Calculated properties

| crystal | system | functional | remark | result |
|---|---|---|---|---|
| wurtzite Al0.67Sc0.33N with Hf on 4.17% of the cation sites and C on 4.17% of the anion sites | stress-free, one quasi-random Al30Sc16Hf2C2N46 cell, single domain | r2SCAN+rVV10 | this method missed its lab check | d33 28.6 pm/V; d31 -9.9 pm/V; d15 -1.8 pm/V; d33,f of a substrate-clamped film along the c axis 14.85 pm/V |
| HfO2 in the polar orthorhombic Pca2_1 structure with Y replacing 12.5% and Ti replacing 6.25% of the cations, charge-balanced by vacancies on 3.12% of the O sites | mechanically free, single Hf26Y4Ti2O62 SQS, monodomain, long axis as 1, polarization as 3, sign of P taken from the fluorite reference | r2SCAN | not checked against measurements; the polar phase is strongly distorted | d33 -0.8 pm/V; d31 -1.7 pm/V; d32 -0.7 pm/V; d15 -0.2 pm/V; d24 9.1 pm/V; d33,f of a substrate-clamped film along the c axis -1.44 pm/V |
| wurtzite-type AlN with zinc substituted on 4.17% and zirconium on 4.17% of the cation sites | zero pressure, one Al44Zn2Zr2N48 SQS, single-domain state | r2SCAN | the same calculation in r2SCAN+rVV10 missed its lab check | d33 6.1 pm/V; d31 -2.5 pm/V; d15 -2.7 pm/V; d33,f of a substrate-clamped film along the c axis 4.56 pm/V |
| cation-codoped polar orthorhombic ZrO2 containing Y (9.38% of cation sites) and V (9.38% of cation sites) | mechanically free, single Zr26Y3V3O64 SQS, monodomain, long axis as 1, polarization as 3, sign of P taken from the fluorite reference | r2SCAN | not checked against measurements; the polar phase is strongly distorted; uncertain, as one strain is very soft; functionals disagree widely | d33 -10.0 pm/V |
| wurtzite AlN with Zn on 12.5% of the cation sites and W on 4.17% of the cation sites | stress-free, one quasi-random Al40Zn6W2N48 cell, single domain | r2SCAN | the same calculation in r2SCAN+rVV10 missed its lab check | d33 6.2 pm/V; d31 -2.4 pm/V; d15 -2.6 pm/V; d33,f of a substrate-clamped film along the c axis 4.60 pm/V |
| wurtzite GaN with In on 33.3% of the cation sites | stress-free, one quasi-random Ga32In16N48 cell, single domain | PBEsol | the same calculation in r2SCAN+rVV10 missed its lab check | d33 4.2 pm/V; d31 -2.2 pm/V; d15 -4.7 pm/V; d33,f of a substrate-clamped film along the c axis 2.93 pm/V |
| wurtzite-type ZnO with lithium substituted on 4.17% and aluminum on 4.17% of the cation sites | zero pressure, one Zn44Li2Al2O48 SQS, single-domain state | r2SCAN+rVV10 | this method missed its lab check | d33 12.5 pm/V; d31 -6.2 pm/V; d15 -13.7 pm/V; d33,f of a substrate-clamped film along the c axis 6.11 pm/V |
| wurtzite ZnO doped with Mg (25% of all cation sites), with the dopants restricted to alternating c-planes | Zn36Mg12O48 periodic cell, no epitaxial constraint, relaxed lattice, free of domain walls | r2SCAN | the same calculation in r2SCAN+rVV10 missed its lab check | d33 13.1 pm/V; d31 -6.1 pm/V; d15 -11.3 pm/V; d33,f of a substrate-clamped film along the c axis 6.67 pm/V |
| wurtzite ZnO with Sr on 16.7% of the cation sites | stress-free, one quasi-random Zn40Sr8O48 cell, single domain | r2SCAN+rVV10 | this method missed its lab check | d33 19.8 pm/V; d31 -9.4 pm/V; d15 -16.7 pm/V; d33,f of a substrate-clamped film along the c axis 8.33 pm/V |
| polar orthorhombic (Pca21) ZrO2 with Yb on 18.8% of the cation sites and compensating vacancies on 4.69% of the O sites | stress-free, one quasi-random Zr26Yb6O61 cell, single domain, axis 1 the long one and 3 along the polarization as counted from fluorite | HSE06 | not checked against measurements; the polar phase is strongly distorted; functionals disagree widely | d33 1.7 pm/V; d33,f of a substrate-clamped film along the c axis 0.84 pm/V |
| wurtzite AlN with 8.33% Hf on the cation sublattice and 8.33% C on the anion sublattice | zero pressure, one Al44Hf4C4N44 SQS, single-domain state | r2SCAN | the same calculation in r2SCAN+rVV10 missed its lab check | d33 8.2 pm/V; d31 -3.0 pm/V; d15 -1.8 pm/V; d33,f of a substrate-clamped film along the c axis 6.32 pm/V |
| polar orthorhombic HfO2 (space group 29) with cation-site Ba at 3.12% and compensating O vacancies on 1.56% of the O sublattice | mechanically free, single Hf31BaO63 SQS, monodomain, long axis as 1, polarization as 3, sign of P taken from the fluorite reference | r2SCAN | not checked against measurements | d33 -1.5 pm/V; d31 -3.9 pm/V; d32 -2.5 pm/V; d15 -3.9 pm/V; d24 5.7 pm/V; d33,f of a substrate-clamped film along the c axis -3.37 pm/V |
| wurtzite-type Al0.67Sc0.33N containing 2.08 at.% substitutional arsenic on an anion basis | zero pressure, one Al32Sc16N47As SQS, single-domain state | PBEsol | the same calculation in r2SCAN+rVV10 missed its lab check | d33 24.4 pm/V; d31 -8.7 pm/V; d15 -2.7 pm/V; d33,f of a substrate-clamped film along the c axis 13.11 pm/V |
| orthorhombic Pca2₁ Hf0.25Zr0.75O2 | mechanically free, single Zr24Hf8O64 SQS, monodomain, long axis as 1, polarization as 3, sign of P taken from the fluorite reference | LDA | not checked against measurements | d33 -3.2 pm/V; d31 -0.9 pm/V; d32 -2.6 pm/V; d15 -1.9 pm/V; d24 8.5 pm/V; d33,f of a substrate-clamped film along the c axis -4.45 pm/V |
| wurtzite Al0.75Sc0.25N alloyed with In at 16.7% of the cation sites | zero pressure, one Al28Sc12In8N48 SQS, single-domain state | r2SCAN+rVV10 | this method missed its lab check | d33 13.1 pm/V; d31 -5.2 pm/V; d15 -3.6 pm/V; d33,f of a substrate-clamped film along the c axis 7.89 pm/V |
| wurtzite Al0.83Sc0.17N alloyed with Ga at 33.3% of the cation sites | zero pressure, one Al24Ga16Sc8N48 SQS, single-domain state | HSE06 | the same calculation in r2SCAN+rVV10 missed its lab check | d33 7.6 pm/V; d31 -3.1 pm/V; d15 -3.0 pm/V; d33,f of a substrate-clamped film along the c axis 5.14 pm/V |
| polar orthorhombic (Pca21) ZrO2 with Mg on 3.12% of the cation sites and W on 3.12% of the cation sites | stress-free, one quasi-random Zr30MgWO64 cell, single domain, axis 1 the long one and 3 along the polarization as counted from fluorite | PBEsol | not checked against measurements | d33 -2.5 pm/V; d31 -3.9 pm/V; d32 -2.9 pm/V; d15 -3.9 pm/V; d24 9.8 pm/V; d33,f of a substrate-clamped film along the c axis -4.59 pm/V |
| wurtzite-type Al0.67Sc0.33N with magnesium substituted on 8.33% and silicon on 8.33% of the cation sites | zero pressure, one Al24Sc16Si4Mg4N48 SQS, single-domain state | r2SCAN+rVV10 | this method missed its lab check | d33 26.8 pm/V; d31 -9.5 pm/V; d15 -2.6 pm/V; d33,f of a substrate-clamped film along the c axis 13.76 pm/V |
| polar orthorhombic (Pca21) ZrO2 with Ge on 3.12% of the cation sites and uncompensated vacancies on 3.12% of the O sites | stress-free, one quasi-random Zr31GeO62 cell, single domain, axis 1 the long one and 3 along the polarization as counted from fluorite | LDA | not checked against measurements | d33 -4.0 pm/V; d31 -0.3 pm/V; d32 -4.1 pm/V; d15 -1.9 pm/V; d24 9.3 pm/V; d33,f of a substrate-clamped film along the c axis -5.56 pm/V |
| AlN (wurtzite), Si content 12.5% of cation sites, compensating cation vacancies 4.17% of cation sites | zero pressure, one Al40Si6N48 SQS, single-domain state | r2SCAN+rVV10 | this method missed its lab check | d33 5.3 pm/V; d31 -2.1 pm/V; d15 -2.7 pm/V; d33,f of a substrate-clamped film along the c axis 4.14 pm/V |
| wurtzite GaN with Zn on 16.7% of the cation sites and Sn on 16.7% of the cation sites | stress-free, one quasi-random Ga32Zn8Sn8N48 cell, single domain | LDA | the same calculation in r2SCAN+rVV10 missed its lab check; the gap is narrow, which makes responses unsure | d33 4.0 pm/V; d31 -2.0 pm/V; d15 -4.4 pm/V; d33,f of a substrate-clamped film along the c axis 2.79 pm/V |
| wurtzite Al0.83Sc0.17N alloyed with Y at 4.17% of the cation sites | zero pressure, one Al38Sc8Y2N48 SQS, single-domain state | r2SCAN | the same calculation in r2SCAN+rVV10 missed its lab check | d33 10.6 pm/V; d31 -4.2 pm/V; d15 -3.0 pm/V; d33,f of a substrate-clamped film along the c axis 6.88 pm/V |
| ZnO (wurtzite), Si content 2.08% of cation sites, compensating cation vacancies 2.08% of cation sites | zero pressure, one Zn46SiO48 SQS, single-domain state | r2SCAN+rVV10 | this method missed its lab check | d33 13.0 pm/V; d31 -6.5 pm/V; d15 -14.7 pm/V; d33,f of a substrate-clamped film along the c axis 6.24 pm/V |
| wurtzite BeO alloyed with Mg at 8.33% of the cation sites | zero pressure, one Be44Mg4O48 SQS, single-domain state | PBEsol | not checked against measurements | d33 2.6 pm/V; d31 -1.2 pm/V; d15 -1.0 pm/V; d33,f of a substrate-clamped film along the c axis 1.96 pm/V |
| polar orthorhombic ZrO2 (space group 29) with cation-site B at 6.25% and compensating O vacancies on 1.56% of the O sublattice | mechanically free, single Zr30B2O63 SQS, monodomain, long axis as 1, polarization as 3, sign of P taken from the fluorite reference | PBEsol | not checked against measurements | d33 -0.1 pm/V; d31 -1.4 pm/V; d32 -3.2 pm/V; d15 -2.1 pm/V; d24 10.2 pm/V; d33,f of a substrate-clamped film along the c axis -1.82 pm/V |
| polar orthorhombic HfO2 (space group 29) with cation-site B at 12.5% and compensating O vacancies on 3.12% of the O sublattice | mechanically free, single Hf28B4O62 SQS, monodomain, long axis as 1, polarization as 3, sign of P taken from the fluorite reference | r2SCAN+rVV10 | not checked against measurements | d33 -1.3 pm/V; d31 -3.0 pm/V; d32 -1.0 pm/V; d15 -3.5 pm/V; d24 4.0 pm/V; d33,f of a substrate-clamped film along the c axis -2.49 pm/V |
| HfO2 in the polar orthorhombic Pca2_1 structure with Al replacing 6.25% and Ti replacing 3.12% of the cations, charge-balanced by vacancies on 1.56% of the O sites | mechanically free, single Hf29Al2TiO63 SQS, monodomain, long axis as 1, polarization as 3, sign of P taken from the fluorite reference | PBEsol | not checked against measurements; uncertain, as one strain is very soft | d33 -1.7 pm/V; d31 -4.6 pm/V; d32 -2.4 pm/V; d15 -5.3 pm/V; d24 12.7 pm/V |
| ZnO (wurtzite), Al content 12.5% of cation sites, compensating cation vacancies 6.25% of cation sites | zero pressure, one Zn39Al6O48 SQS, single-domain state | PBEsol | the same calculation in r2SCAN+rVV10 missed its lab check | d33 13.2 pm/V; d31 -6.4 pm/V; d15 -12.4 pm/V; d33,f of a substrate-clamped film along the c axis 6.89 pm/V |
| wurtzite Al0.75Sc0.25N with Si on 6.25% of the cation sites and compensating vacancies on 2.08% of the cation sites | stress-free, one quasi-random Al32Sc12Si3N48 cell, single domain | LDA | the same calculation in r2SCAN+rVV10 missed its lab check | d33 18.0 pm/V; d31 -6.1 pm/V; d15 -3.1 pm/V; d33,f of a substrate-clamped film along the c axis 11.12 pm/V |
| polar orthorhombic ZrO2 (space group Pca2_1) with 12.5% of the cations replaced by La and 6.25% of the anions replaced by F | mechanically free, single Zr28La4O60F4 SQS, monodomain, long axis as 1, polarization as 3, sign of P taken from the fluorite reference | PBEsol | not checked against measurements | d33 -1.9 pm/V; d31 -3.4 pm/V; d32 -2.0 pm/V; d15 -3.1 pm/V; d24 9.1 pm/V; d33,f of a substrate-clamped film along the c axis -3.79 pm/V |
| wurtzite-type Al0.75Sc0.25N with calcium substituted on 4.17% and zirconium on 4.17% of the cation sites | zero pressure, one Al32Sc12Zr2Ca2N48 SQS, single-domain state | r2SCAN+rVV10 | this method missed its lab check | d33 18.0 pm/V; d31 -6.8 pm/V; d15 -3.2 pm/V; d33,f of a substrate-clamped film along the c axis 10.19 pm/V |
| polar orthorhombic (Pca21) HfO2 with La on 6.25% of the cation sites, Al on 6.25% of the cation sites and compensating vacancies on 3.12% of the O sites | stress-free, one quasi-random Hf28La2Al2O62 cell, single domain, axis 1 the long one and 3 along the polarization as counted from fluorite | HSE06 | not checked against measurements; the polar phase is strongly distorted | d33 -2.7 pm/V; d31 -6.1 pm/V; d32 -2.3 pm/V; d15 -5.6 pm/V; d24 9.8 pm/V; d33,f of a substrate-clamped film along the c axis -4.50 pm/V |